Computed values

Crystal & Space group & Case & Theory & Remark & m$_{e}$* [m0] & observed \\
\hline
zinc-blende aluminum arsenide & F-43m & - & WC & - & 0.31 & electron mass 0.35 m_e (density-of-states, approximate) \\
YAlN$_{2}$ & P3m1 & +1.5% equibiaxial strain in (0001) & LDA & - & 0.25 & - \\
NaAsCO & R3m & - & r²SCAN & - & 0.67 & - \\
zinc-blende boron phosphide & F-43m & - & LDA (VWN) & - & 0.31 & electron mass 0.67 m_e (zincblende, 300 K) \\
lithium arsenide & Fm-3m & lattice parameters set to Li$_{3}$Sb values & PBEsol & - & 0.39 & - \\
ordered Cd$_{0.5}$Hg$_{0.5}$S & P-4m2 & - & PBEsol & doubtful: the gap is so narrow that the bands may be inverted & 0.03 & - \\
TiSiC$_{2}$ & P3m1 & under uniaxial strain of +0.75% in the [11-20] direction & LDA & doubtful: the k-points may have missed a band edge, or a crossing of bands & 0.28 & - \\
Sc$_{2}$GaN$_{3}$ & I4/mmm & under uniaxial strain of -4.5% in the [001] direction & mBJ & - & 0.41 & - \\
calcium thioaluminate & I-4 & - & PBEsol & doubtful & 0.80 & - \\
ScYN$_{2}$ & R3m & - & PBEsol & - & 0.90 & - \\
In$_{3}$BP$_{4}$ & P-43m & - & BLYP & - & 0.05 & - \\
Al$_{3}$P$_{2}$Sb & I-4m2 & +1.6% equibiaxial strain in (001) & PBE+D3 & doubtful & 0.37 & - \\
NaNbS$_{2}$ & P6$_{3}$/mmc & under uniaxial strain of -0.5% in the [0001] direction & optB88-vdW & - & 0.57 & - \\
B$_{2}$PSb & P-4m2 & under 8 GPa & LDA & doubtful & 0.31 & - \\
ordered Sc$_{0.5}$Al$_{0.5}$N & C2/m & - & LAK & - & 0.58 & - \\
rock-salt barium sulfide & - & -1% equibiaxial strain in (001) & PBEsol & doubtful & 0.41 & - \\